Computed values

compound	case	method	remark	result
hydrogen-terminated silicon (110) with one Si-H bond per top-layer atom	etch step (*Si)(*SiH)2Si(OH) + H2O(g) → (*Si)(*SiH)Si(OH)2 + *SiH2 (H2O breaking the Si-Si chain bond), 1.25 nm² cell	HSE06-D3(BJ)//r2SCAN+rVV10 with a ωB97M-V cluster correction	not checked against measurements	binding energy of the reactant to the surface (negative if bound) -0.33 eV; product energy relative to the separated reactants 0.19 eV
OH-terminated α-Al2O3(0001) with a bridging-OH coverage of 15.3 per nm²	reaction O-AlMe(OiPr)* + H2O → O-Al(OH)(OiPr)* + CH4 (co-reactant's ligand exchange; following O-H* + AlMe2(OiPr) → O-AlMe(OiPr)* + CH4; the grafted Al is bonded to one O and one OH of the surface), 1.37 nm² cell	ωB97M-V//r2SCAN+rVV10	not checked against measurements	binding energy before reaction (negative if bound) -0.78 eV; net reaction energy including product desorption, from separated reactants to separated products -1.50 eV; reaction energy to the adsorbed product state, referenced to the separated reactants, before desorption -1.75 eV; desorption energy of the gas-phase product 0.24 eV
clean Ge(001)-2×1	reaction PH3(g) → PH2* + H* (dissociative adsorption) at neighbouring atoms of two dimers in one row (bare Ge and bare Ge), 2.56 nm² cell	rev-vdW-DF2//r2SCAN+rVV10	not checked against measurements	binding energy before reaction (negative if bound) -0.83 eV; reaction energy from separated reactants to product -1.01 eV
4H-SiC(000-1), with one F on each top C atom	etch step F2(g) → F (near the surface, with no covalent bond to it) + F (on its neighbour Si), with the surface's C-Si parted (the first reaction of F2 near the C-Si back bond of (*Si)3CF), 0.98 nm² cell	HSE06-D3(BJ)//r2SCAN+rVV10	not checked against measurements; on the hexagonally stacked one of this polytype's two terraces	initial-state adsorption energy E_ads (negative values indicate binding) -0.05 eV
a-SiO2 surface, OH coverage 4.1 nm⁻²	reaction O-H* + Si(OEt)4 → O-Si(OEt)3* + EtOH (first ligand exchange), 1.45 nm² cell	HSE06-D3(BJ)//r2SCAN+rVV10	not checked against measurements; one patch of a glass that a learned potential made	binding energy before reaction (negative if bound) -1.62 eV; net reaction energy including product desorption, from separated reactants to separated products -1.04 eV; energy of the separated products relative to the separated reactants, at the best site found -1.16 eV; reaction energy to the adsorbed product state, referenced to the separated reactants, before desorption -1.60 eV; desorption energy of the gas-phase product 0.56 eV
F-terminated β-Ga2O3(010) (11.6 F/nm²)	ligand transfer F* + Al(CH3)3 → CH3* + AlF(CH3)2, which hands CH3 to a top Ga atom (originally bonded to 3 F and 2 O; already with 2 CH3 in place of as many F; already 2.8 Å from its original site), 1.37 nm² cell	r2SCAN+rVV10	not checked against measurements; the surface is metastable, as it has a lower form	initial-state adsorption energy E_ads (negative values indicate binding) -1.43 eV
otherwise hydrogen-terminated Si(001) 2x1 surface	reaction SiH3CH3(g) → SiH3* + CH3* (dissociative adsorption; SiH3 goes to the Ge atom and CH3 to the Si atom) at the two atoms of one dimer (bare Si and bare Ge), 2.36 nm² cell	ωB97M-V//r2SCAN+rVV10	not checked against measurements	binding energy before reaction (negative if bound) -0.63 eV; reaction energy from separated reactants to product -2.31 eV
Si3N4(0001) (beta phase) with surface concentrations of 6.0 × 10¹⁴ F/cm² and 6.0 × 10¹⁴ NH/cm²	ligand transfer F* + Si(CH3)4 → CH3* + SiF(CH3)3, which hands CH3 to a top Si atom (originally bonded to 3 N and 1 F), 1.50 nm² cell	ωB97M-V//r2SCAN+rVV10 with a CCSD(T) cluster correction	not checked against measurements	initial-state adsorption energy E_ads (negative values indicate binding) -0.40 eV; reaction energy ΔE = E(separated products) − E(separated reactants) 0.07 eV; reaction energy to the adsorbed products, referenced to the separated reactants, excluding desorption -0.54 eV; desorption energy of the volatile product 0.61 eV
clean Si(001)-(2×1) with one As atom in the nearest equivalent top-layer site not bonded to the reaction site	reaction SiH2Cl2(g) → SiHCl2* + H* (dissociative adsorption) at the two atoms of one dimer (bare Si and bare Si), 2.36 nm² cell	r2SCAN+rVV10	not checked against measurements	binding energy before reaction (negative if bound) -0.39 eV; reaction energy from separated reactants to product -2.43 eV
α-AlF3(01-12), 5c site	ligand transfer F* + GaCl3 → Cl* + GaFCl2, which hands Cl to a top Al atom (originally bonded to 5 F), 1.92 nm² cell	HSE06-D3(BJ)//r2SCAN+rVV10	not checked against measurements	initial-state adsorption energy E_ads (negative values indicate binding) -1.71 eV
a-HfO2 surface, OH coverage 6.7 nm⁻²	reaction O-H* + AlEt3 → O-AlEt2* + C2H6 (first ligand exchange), 1.19 nm² cell	RPBE//r2SCAN+rVV10	not checked against measurements; one patch of a glass that a learned potential made	binding energy before reaction (negative if bound) -0.26 eV; net reaction energy including product desorption, from separated reactants to separated products -2.17 eV; energy of the separated products relative to the separated reactants, at the best site found -2.36 eV; reaction energy to the adsorbed product state, referenced to the separated reactants, before desorption -2.01 eV; desorption energy of the gas-phase product -0.16 eV
Cu(100) clean surface	reaction MoO2Cl2 → MoO2Cl* + Cl* (dissociative adsorption), 1.01 nm² cell	r2SCAN+rVV10	not checked against measurements	binding energy before reaction (negative if bound) -2.10 eV; reaction energy from separated reactants to product -2.18 eV; reaction energy ΔE, separated reactants → product, at the most favorable site found -2.49 eV